Formula, System, Theory, Remark, Wall energy [mJ/m²]
(21-30) 180° domain wall in wurtzite AgI, "an IDB* with a kink every 2½ cells, whose step moves those kinks", GGA-PBEsol, not checked against measurements; the functionals may have ended in unlike forms of the wall; a lower form on the path isn't counted, 13